Q: What does optB88-vdW//rev-vdW-DF2 give for Ir(CH3NC(CH3)NCH2)(CO)2 adsorbed on Ir(111) precovered with 6.2 CN per nm² (1.61 nm² cell) (remark: the same calculation in rev-vdW-DF2 missed its lab check on clean surfaces; the layer rearranges into a higher form than its reference, and a lower one may exist; the search may have missed a lower arrangement of the layer; it binds differently on the clean surface)?
A: The adsorption energy relative to that on the clean surface (positive = destabilized) is 0.21 eV.

Q: What does rev-vdW-DF2 give for Ru(tmm)(CO)3 adsorbed on Al-terminated RuAl(100) precovered with 5.0 C2H5 per nm² (1.61 nm² cell, tmm: trimethylenemethane) (remark: this method missed its lab check on clean surfaces; it binds differently on the clean surface)?
A: The adsorption energy relative to that on the clean surface (positive = destabilized) is 1.18 eV.

Task: estimate the RPBE//rev-vdW-DF2 result for Mo(N(CH3)2)4 on Mo(321) with 10.8 O atoms per nm² preadsorbed (1.67 nm² cell) (remark: the same calculation in rev-vdW-DF2 missed its lab check on clean surfaces; the layer rearranges into a higher form than its reference, and a lower one may exist; an adsorbed state may be short-lived).
Answer: adsorption energy relative to that on the clean surface (positive = destabilized) 1.03 eV

Task: estimate the optB88-vdW//rev-vdW-DF2 result for SiH2Cl2 on CO-precovered (5.7 nm⁻²) Ni-terminated δ-Ni2Si(100), b<a<c (1.05 nm² cell) (remark: the same calculation in rev-vdW-DF2 missed its lab check on clean surfaces; the layer rearranges into a higher form than its reference, and a lower one may exist; an adsorbed state may be short-lived; it may split as it lands).
Answer: adsorption energy relative to that on the clean surface (positive = destabilized) 0.47 eV